First-principles data

Crystal & Symmetry & Case & Method & Remark & Result \\
\hline
(111) face of silicon whose topmost atoms each carry a single chlorine atom & - & O atom (in O2Ru; bonded to Ru, and to Si of the surface) of reacted RuO4 (split into ClO2Ru (with Cl from the slab, on Si) and 2 × O (on Si)), coverage 0.87 per nm² & r²SCAN ΔSCF on r²SCAN+rVV10 geometries & not checked against measurements; other products may be lower & ΔBE_initial(O 1s) vs. O bonded to Ru in RuO$_{4}$(g) -1.36 eV \\
gas-phase dissociation NbCl5(OMe2) → NbCl4(OMe2) + Cl & - & - & PBE0-D3(BJ)//ωB97X-D3(BJ) & not checked against measurements & bond dissociation energy D_0 2.84 eV \\
CdF$_{2}$ (111) & - & reaction Cd(NMe2)* + F* + Ga(NMe2)3(g) → Cd(NMe2)2* + GaF(NMe2)2(g) at a top Cd atom (originally bonded to 7 F), 1.50 nm² cell & rev-vdW-DF2//r²SCAN+rVV10 & not checked against measurements; a state may be metastable & energy of reaction for ligand uptake 0.32 eV \\
reaction MoCl5(g) + 9 SiH2I2(g) → MoSi2(s) + 9/2 SiI4(g) + 5/2 SiCl2(g) + 9 H2(g) & - & - & rev-vdW-DF2 & this method missed its lab check, putting depositions too far uphill & electronic energy of reaction -1.61 eV; Gibbs reaction energy at 200 °C, all gases at 1 bar each -4.57 eV; Gibbs reaction energy at 300 °C, all gases at 1 bar each -5.11 eV; Gibbs reaction energy at 400 °C, all gases at 1 bar each -5.65 eV \\
gas-phase protolysis Ni(CH2CHCH2)Cp + CH3SH → Ni(CH2CHCH2)(CH3S) + CpH & - & - & r²SCAN-D4//ωB97X-D3(BJ) & the same calculation in ωB97M-V missed its lab check on activation energies; the saddle lies below the separated products; part of the path wasn't followed, so the barrier may be higher & activation enthalpy at 298 K relative to the separated reactants on the singlet surface 37.2 kJ/mol \\
amorphous indium zinc oxide with an atomic In:Zn ratio of 1:1 & - & Zn atom (bonded to 4 O; 3.80 Å from the defect) at an O vacancy holding one H (charge +1; as H on metal; the missing O was bonded to 1 In and 3 Zn; nearest metals In at 1.8 Å, Zn at 2.1 Å, Zn at 2.3 Å, Zn at 3.1 Å and Zn at 3.3 Å) & LAK on r²SCAN geometries & such values missed their lab check; a learned potential made the glass; includes a lasting rearrangement of the glass & electric quadrupole interaction constant C_Q(⁶⁷Zn) 35.6 MHz \\
SiH$_{2}$I$_{2}$ on N(CH$_{3}$)$_{2}$-covered, Si-terminated Mo$_{3}$Si(110) (N(CH$_{3}$)$_{2}$ coverage 3.7 nm⁻²) & - & 1.35 nm² cell & optB88-vdW//rev-vdW-DF2 & the same calculation in rev-vdW-DF2 missed its lab check on clean surfaces; the layer rearranges into a higher form than its reference, and a lower one may exist; an adsorbed state may be short-lived; it may split as it lands; the search may have missed a lower arrangement of the layer & shift in adsorption energy vs. the clean surface (positive if weaker) 0.47 eV \\
an extra Ga atom in amorphous La2O3 & - & mean over cells' lowest sites & r²SCAN+rVV10 on r²SCAN geometries & not checked against measurements; a learned potential made the glass; charge or spin leaves the guest in some cells; a charge between them is left out, as it didn't stay on the guest & (3+/+) thermodynamic transition level above the valence band edge 2.58 eV \\
C-type Sc$_{2}$O$_{3}$ & - & N–vacancy defect pair (NO–VSc), charge +1, C1 symmetry, local vibrational mode: the highest of 2 & r2SCAN & its lab check passed, but had no case like this & harmonic frequency ω 1057 cm⁻¹; ν̃_harm (¹⁴N → ¹⁵N at the defect's N) 1037 cm⁻¹ \\
Al7BN8 & Cm & Be on Al's site, an ordered alloy, on the 4b site with 4 N neighbours at a mean 1.90 Å & DD-RSH-CAM & this method missed its lab check & most positive stable charge 3 e; lowest stable defect charge state -1 e \\
tetragonal AlTi & P4/mmm & freestanding 3.01-nm-thick (111)-oriented thin film, indices of the four-atom cell, 13 atomic layers & RPBE on rescaled r²SCAN geometries & functionals differ widely on its moments & maximum atomic magnetic moment 0.91 μB; lowest site magnetic moment (largest moment taken as positive) -0.09 μB; summed site magnetic moments Σm_i per 26-atom cell 1.96 μB \\
SiO$_{2}$ on Si$_{0.5}$Ge$_{0.5}$(001) biaxially strained to the Si lattice constant & - & Si atom (bonded to 1 H at 1.67 Å, 1 O at 1.70 Å, 2 Si at 2.31 to 2.32 Å and 1 Ge at 2.36 Å; bonded to the added H; 2.5 Å into the Si0.5Ge0.5 from the interface) at interstitial H (charge -1; 3.3 Å into the Si0.5Ge0.5 from the interface) in a stack & HSE06 ΔSCF & atoms' shifts narrowly missed their lab check; one small model of the interface; the alloy is an ordered stand-in; the frozen core made Si's shifts 12% too large in test molecules & Si 2p core-level shift relative to the mean binding energy inside defect-free Si$_{0.5}$Ge$_{0.5}$ -0.50 eV \\
HCOOH on (CH$_{3}$)$_{3}$CN/Mo(110) at a precoverage of 2.9 (CH$_{3}$)$_{3}$CN/nm² & - & 1.75 nm² cell & rev-vdW-DF2 & - & smallest bond length between O of the adsorbate and Mo of the surface 2.09 Å; smallest bond length between C of the adsorbate and Mo of the surface 2.41 Å; r$_{max}$(O–C), adsorbate-internal bonds 1.47 Å; carbon–hydrogen bond length in the adsorbate 1.10 Å; oxygen–hydrogen bond length in the adsorbate 0.98 Å \\
cubic CoSi$_{2}$ & Fm$\bar{3}$m & cleavage along a (111) plane doped with Al at Si sites, fluorite-type structure, 2.05 Al per nm² or 1 per 4 primitive cells of the plane, neutral cell, cut between atomic planes 1.53 Å apart, with Si outermost on both sides & r²SCAN+rVV10 on r²SCAN geometries & not checked against measurements & segregation energy per Al atom from the bulk to the relaxed fracture surface (negative for an embrittler) 0.11 eV; relative change in relaxed W$_{sep}$ vs. the pure crystal 0.9 %; relaxed W$_{sep}$ (total for the two surfaces) 3.88 J/m2 \\
OH-terminated m-HfO$_{2}$($\bar{1}$11) (terminal OH: 2.3 nm⁻², bridging OH: 2.3 nm⁻²) & - & C atom (bonded to H, 2 C and Ru; one of 4 alike) of intact adsorbed tricarbonyl(1,3-cyclohexadiene)ruthenium, coverage 0.76 per nm² & HSE06 ΔSCF on r²SCAN+rVV10 geometries & not checked against measurements & core-level C 1s binding-energy shift (relative to C bonded to H, 2 C and Ru in gaseous Ru(chd)(CO)3, a mean over 4 such atoms) -0.58 eV \\
reaction Zr(MeCp)* + H* → Zr* + MeCpH* on Al-terminated D023-ZrAl3(110) & - & MeCpH: 1-methylcyclopentadiene & harmonic transition-state theory on RPBE//rev-vdW-DF2 & the path's real top is probably higher; a lower minimum lies just before the saddle; only an estimate, as no saddle converged & log10 of the forward rate constant in s⁻¹ at 200 °C, per site at unit coverages -19.4; log10 of the forward rate constant in s⁻¹ at 300 °C, per site at unit coverages -13.8; log10 of the forward rate constant in s⁻¹ at 400 °C, per site at unit coverages -9.8 \\
pristine Pt(111) surface & - & reaction OMe* + H* → MeOH (ligand's removal by adsorbed hydrogen; following MeOH → OMe* + H*), 1.07 nm² cell & rev-vdW-DF2//r²SCAN+rVV10 & not checked against measurements; its electronic state is in doubt & reaction energy to the separated products -0.05 eV; reaction energy to the adsorbed products, before desorption -0.58 eV; desorption energy of the gaseous product 0.53 eV \\
tetragonal HfSiO$_{4}$ & I4$_{1}$/amd & La–P defect pair (LaHf–PSi), charge +1, spin 1/2, about C2v symmetry, nucleus: O with 1 Si at 1.62 Å, 1 Hf at 2.20 Å and 1 La at 2.29 Å, 2.64 Å from the atom with the most spin, mean of 2 alike & r²SCAN on HSE06 geometries & not a gapped ground state in this method & ¹⁷O quadrupolar coupling constant C$_{Q}$ 3.13 MHz; spin density integrated over the atom's Voronoi cell 0.114 electrons \\
P diffusion in bulk Rh & - & - & RPBE & the same calculation in r2SCAN missed its lab check & overall diffusion activation energy (migration plus any defect formation) 1.90 eV \\
tetragonal TiSrO$_{3}$ & - & Ag substitutional on Ti (AgTi), net spin 0 μB at charge +1 and 1 μB at charge 0 & DD-r²SCAN & the same atoms are lower as another defect; one charge is never the lowest (negative U); the carrier changes its orbital on the way; depends on the cell's size; may include a distortion of the host itself; such barriers missed their lab check, and real ones can be far lower & non-radiative electron-capture barrier by Marcus theory, starting from charge state +1 0.57 eV; hole capture barrier E$_{b}$ (classical, CCD, initial charge state q = 0) 0.01 eV; ΔE$_{b}$ for h⁺ capture (Marcus), initial charge state 0 0.00 eV \\
N dangling bond (backed by two Si) with O in place of the N near the interface of Si$_{3}$N$_{4}$ on the polar faces of GaN & - & 2.7 Å into the amorphous Si3N4 from interface 1, the Ga face, (0001), of GaN against Si3N4 & r2SCAN & one site in one model; not checked against measurements & passivation reaction energy (exothermic negative), exchanging atoms with O$_{2}$ and N$_{2}$ gas molecules, Fermi level at mid-gap of GaN -4.49 eV \\
bare WC(0001), ending in W & - & ordered monolayer of the carboxylic acid C19H38O2 (R-COOH → RCOO* + ½ H2, R = octadecyl), 5.47 molecules per nm², 2 per cell & r²SCAN+rVV10 on rev-vdW-DF2 geometries & this kind of calculation missed its lab check; such changes were mostly too negative; a carboxylate has bent over, and binds through its carbon too & overlayer-induced change in work function ΔW -1.38 eV \\
amorphous 1:1:4 indium-gallium-zinc oxide & - & Ga atom (bonded to 4 O; 3.69 Å from the defect) at interstitial H (charge +1; as a hydroxyl; nearest metals Zn at 2.4 Å, In at 2.5 Å, Zn at 2.5 Å, In at 2.6 Å and Zn at 2.7 Å) & LAK on r²SCAN geometries & such values missed their lab check; a learned potential made the glass; includes a lasting rearrangement of the glass & ⁷¹Ga C_Q -27.3 MHz \\
Ge(100)-p(2×2) (clean, buckled dimers) & - & surface Ge atom (bonded to 3 Ge, and to Si of the adsorbate; 0.5 Å below the adsorbate-free surface's top heavy atom) beside the adsorbed product of the step SiH(NMe2)3 → SiH(NMe2)2* + NMe2*, coverage 0.78 per nm² & r²SCAN on r²SCAN+rVV10 geometries & the product may have lower forms & Q$_{Bader}$ of Ge (ground state) -0.17 e; Ge Bader charge (core-hole state, incl. hole charge) -0.66 e \\